Computed values

With r²SCAN with HSE06 band edges, we obtain for a Ca vacancy in cubic ordered Sr<sub>0.25</sub>Ca<sub>0.75</sub>O (Pm-3m) a (-1/-2) charge transition level above the VBM of 1.16 eV and a (-1/-2) charge transition level below the CBM of 3.86 eV. Calculations on a Cl substitutional on O in monoclinic O<sub>15</sub>Pd<sub>5</sub>Sr<sub>6</sub> (C2) (on the 4c site with fractional coordinates (0.14, 0.85, 0.85)) with DD-RSH-CAM yield a (+1/0) charge transition level above the VBM of 1.83 eV and a (+1/0) charge transition level below the CBM of 1.91 eV. Calculations on an As vacancy in chalcopyrite cadmium silicon diarsenide with DD-RSH-CAM (remark: further charges may be stable) yield a (+3/+1) charge transition level above the VBM of 0.07 eV, a (+3/+1) charge transition level below the CBM of 1.44 eV, a (+1/0) charge transition level above the VBM of 0.37 eV, a (+1/0) charge transition level below the CBM of 1.14 eV, a (0/-1) charge transition level above the VBM of 0.51 eV and a (0/-1) charge transition level below the CBM of 1.00 eV. With r²SCAN with HSE06 band edges, we obtain for a P substitutional on Si in tetragonal Cu<sub>3</sub>Ga<sub>3</sub>Se<sub>8</sub>Si (P-4) a (+1/0) charge transition level above the VBM of 1.14 eV, a (+1/0) charge transition level below the CBM of 0.84 eV, a (0/-1) charge transition level above the VBM of 1.25 eV and a (0/-1) charge transition level below the CBM of 0.74 eV. With HSE06, we obtain for a Rb-on-Dy antisite defect in rhombohedral DyO<sub>2</sub>Rb (R-3m) (remark: further charges may be stable; 4f levels left out) a (-1/-2) charge transition level above the VBM of 1.19 eV and a (-1/-2) charge transition level below the CBM of 3.88 eV. With r²SCAN with HSE06 band edges, we obtain for a Si vacancy in monoclinic Ca<sub>3</sub>P<sub>14</sub>Si<sub>8</sub> (P2<sub>1</sub>/c) (reduced coordinates (0.08, 0.19, 0.46), position 4e) (remark: further charges may be stable) a (+1/0) charge transition level above the VBM of 0.15 eV and a (+1/0) charge transition level below the CBM of 1.37 eV. With HSE06, we obtain for Pt on Si's site next to interstitial H in diamond cubic Si (Fd-3m) (remark: at or just beyond a band edge in HSE06) a (-1/-2) charge transition level above the VBM of 1.24 eV and a (-1/-2) charge transition level below the CBM of -0.09 eV. Calculations on a Zr substitutional on La in monoclinic LaO<sub>12</sub>Y<sub>7</sub> (C2/c) with HSE06 (remark: further charges may be stable) yield a (+1/0) charge transition level above the VBM of 4.84 eV, a (+1/0) charge transition level below the CBM of 0.73 eV, a (0/-1) charge transition level above the VBM of 5.41 eV and a (0/-1) charge transition level below the CBM of 0.16 eV. Calculations on a S substitutional on N in pyrite platinum dinitride with r²SCAN with HSE06 band edges yield a (+1/0) charge transition level above the VBM of 2.33 eV and a (+1/0) charge transition level below the CBM of 0.11 eV. Calculations on an O vacancy in monoclinic BiCs<sub>5</sub>Mo<sub>4</sub>O<sub>16</sub> (C2/c) (Wyckoff position 8f (0.0, 0.08, 0.58)) with HSE06 (remark: further charges may be stable) yield a (+2/+1) charge transition level above the VBM of 2.98 eV, a (+2/+1) charge transition level below the CBM of 1.89 eV, a (+1/0) charge transition level above the VBM of 3.59 eV and a (+1/0) charge transition level below the CBM of 1.28 eV. Calculations on a Be substitutional on B complexed with a B-on-N antisite defect in h-boron nitride with PBE0 yield a (0/-1) charge transition level above the VBM of 3.31 eV and a (-1/-2) charge transition level above the VBM of 4.74 eV. With r²SCAN, we obtain for an As-on-Ga antisite defect complexed with an As-on-Ga antisite defect in zinc-blende gallium(III) arsenide a (+3/+2) charge transition level above the VBM of -0.14 eV. Calculations on a Ga substitutional on Be in hexagonal AlBeLa<sub>3</sub>S<sub>7</sub> (P6<sub>3</sub>) with HSE06 yield a (+1/0) charge transition level above the VBM of 2.96 eV and a (+1/0) charge transition level below the CBM of 0.05 eV. With DD-RSH-CAM, we obtain for a Zr-on-Rh antisite defect in orthorhombic NaO<sub>4</sub>RhZr (Imma) a (+1/0) charge transition level above the VBM of 2.79 eV, a (+1/0) charge transition level below the CBM of 1.95 eV, a (0/-1) charge transition level above the VBM of 3.86 eV and a (0/-1) charge transition level below the CBM of 0.87 eV. Calculations on interstitial H in luzonite-type Ga<sub>0.75</sub>Al<sub>0.25</sub>As with HSE06 yield a (+1/-1) charge transition level above the VBM of 0.98 eV and a (+1/-1) charge transition level below the CBM of 0.68 eV. With r²SCAN+rVV10 with HSE06 band edges, we obtain for interstitial H in trigonal bismuth iodide (P-31m) a (+1/-1) charge transition level above the VBM of 1.92 eV and a (+1/-1) charge transition level below the CBM of 0.96 eV.